Computed values

With HISS, we obtain for an O vacancy near the interface of amorphous Y2O3 on amorphous SiO2 (3.0 Å into the amorphous SiO2 from interface 1, at a site bonded to 2 Si) (remark: one site in one model; shallow levels aren't counted; a nearby site is lower; a lower state of another sort isn't counted; includes a wider rearrangement of the stack) an equilibrium charge state for E<sub>F</sub> = E<sub>VBM</sub> of a-Y<sub>2</sub>O<sub>3</sub> of 2 e and a stable charge state at the CBM of amorphous Y<sub>2</sub>O<sub>3</sub> of 0.00 e.